| formula | system | theory | remark | quadrupole coupling C_Q of ⁷¹Ga [MHz] |
|---|---|---|---|---|
| amorphous phase of InGaZnO4 (270 K/ps quench) | Ga atom (bonded to 5 O at 1.90 to 2.00 Å), quenched sample no. 8, free of defects | r²SCAN with semicore states | such values missed their lab check; a learned potential made the glass | 17.8 |